The (001) facet of NpB$_{12}$ (neptunium dodecaboride) in Fm$\bar{3}$m (11.1 Å film) was studied in PBEsol+SOC (remark: doubtful), where its specific surface energy equals 4.11 J m-2.

Ti3Ru3IrPt2Sn3 in Imm2 was studied in PBEsol, where its bulk elastic modulus equals 218 GPa.

the (11$\bar{2}$0) Bi$_2$La$_3$Te surface in P$\bar{3}$m1 (4.6 Å film) was studied in HSE06, where its calculated energy gap equals 0.00 eV.

the (100) Al$_2$Ni$_2$Sc surface in P4/nmm (3.8 Å film) was studied in r2SCAN+rVV10, where its DOS near E$_F$ (about ±0.2 eV) equals 0.625 states/eV per atom.